{"compound": "NbS2", "space_group": "P6_3mc, no. 186", "method": "r2SCAN+rVV10", "density of states at the Fermi level [per eV per atom]": 0.49}
{"compound": "V4MnAl", "space_group": "C2/m, no. 12", "method": "r²SCAN", "density of states at the Fermi level [per eV per atom]": 0.77}